Calculated properties

fluorinated w-ZnO(10-10) (11.9 F/nm²), ligand transfer F* + BFCl2 → Cl* + BF2Cl, which hands Cl to a top Zn atom (originally bonded to 4 F and 1 O), 1.34 nm² surface cell
functional: r2SCAN+rVV10
remark: the surface is metastable, as it has a lower form
Bader charge on the reacting Zn atom in the transition state: 1.42 e
Bader charge on the reacting F atom in the transition state: -0.86 e
Bader charge on the reacting B atom in the transition state: 2.33 e
Bader charge on the reacting Cl atom in the transition state: -0.60 e

bare zinc-blende ZnS(110), etch step CH3Cl(g) → CH3 (on 1 S) + Cl (on 1 Zn) (CH3Cl breaking its C-Cl bond), 1.22 nm² surface cell
functional: r2SCAN+rVV10
Bader charge on the reacting Zn atom in the transition state: 1.00 e
Bader charge on the reacting S atom in the transition state: -0.82 e
Bader charge on the reacting C atom in the transition state: 0.04 e
Bader charge on the reacting Cl atom in the transition state: -0.51 e